SCAN0 predicts that Cu2CdIn2Se5 (Cm) has a calculated band gap of 1.4 eV.